DFT results

Crystal & Symmetry & Theory & Result \\
\hline
Cl$_{6}$KLiPu & P$\bar{3}$1c, #163 & r2SCAN+U & electric field gradient V$_{zz}$ at K -0.59 ×10²¹ V/m²; (V$_{xx}$ − V$_{yy}$)/V$_{zz}$ at the K site 0.19; magnitude of e²qQ/h at the K site 0.854 MHz; highest pure quadrupole resonance frequency of potassium 0.430 MHz; electric field gradient V$_{zz}$ at Li -0.015 ×10²¹ V/m²; (V$_{xx}$ − V$_{yy}$)/V$_{zz}$ at the Li site 0.70 \\
AgF$_{12}$K$_{6}$ & R$\bar{3}$, #148 & r2SCAN & electric field gradient V$_{zz}$ at K 1.70 ×10²¹ V/m²; (V$_{xx}$ − V$_{yy}$)/V$_{zz}$ at the K site 0.60; magnitude of e²qQ/h at the K site 2.47 MHz; highest pure quadrupole resonance frequency of potassium 1.31 MHz; electric field gradient V$_{zz}$ at Ag 0.175 ×10²¹ V/m²; (V$_{xx}$ − V$_{yy}$)/V$_{zz}$ at the Ag site 0.00 \\